DFT results

## interstitial In near the interface of amorphous HfO2 on amorphous In3GaZn2O8, 0.5 Å into the amorphous HfO2 from interface 1, bonded to 5 O at charge +3, bonded to 5 O + 1 Zn at charge +1
TASK results
remark: one site in one model; one charge is only metastable; includes a wider rearrangement of the stack; the defect moves or rebonds away from this site; the same calculation in HSE06 missed its lab check
thermodynamic charge-state transition energy (+3/+2) measured from the valence band top of amorphous In₃GaZn₂O₈: 2.55 eV

## N replacing O near the interface of an amorphous Al₂O₃ layer on amorphous In₃GaZn₂O₈, 0.1 Å into the amorphous In3GaZn2O8 from interface 1
TASK results
remark: one site in one model; includes a wider rearrangement of the stack; an unsure charge correction; its depth differs with its charge; the same calculation in HSE06 missed its lab check
thermodynamic charge-state transition energy (+4/-1) measured from the valence band top of amorphous In₃GaZn₂O₈: 1.06 eV